First-principles data

H–Si(110) (one Si–H bond per surface Si), band of the Mo-Cl stretch of Cl bonded to Mo (mixed with the motion of the slab's own bonds; one mode per cell) at the reacting site after the step Si-H* + MoO2Cl2 → Si-MoO2Cl* + HCl, 1.3 nm² cell; DFT-PBEsol (remark: the product may have lower forms); harmonic normal-mode frequency: 442 cm^-1
α-quartz O2Si (#154), C_{O}-H_{i} complex, charge 0, C1 symmetry, local vibrational mode: the 2nd highest of 2, a bend or wag of H across its bond to C, in a phonon gap; DFT-r2SCAN (remark: its lab check passed, but had no case like this); mode frequency (harmonic): 922 cm^-1; harmonic wavenumber ν̃ with the defect's carbon-12 atom replaced by carbon-13: 913 cm^-1